DFT results

## BaBiO(BO<sub>3</sub>) (Pnma), (201) slab
DFT-r2SCAN results
surface energy: 0.41 J/m2

## Ra<sub>2</sub>CoO<sub>3</sub> (Immm)
derived from displacements and Berry phases for the dielectric response (r²SCAN+rVV10) results
lowest polar vibration: 82 cm⁻¹

## Sc<sub>2</sub>ZnGe<sub>2</sub> (P4/mbm)
DFT-r2SCAN results
phonon-limited resistivity at 300 K along the best direction in r2SCAN, with any correction for spin-orbit coupling: 36.94 μΩ cm

## BaZnOS (Cmcm)
DFT-HSE06 results
calculated least direct gap: 3.74 eV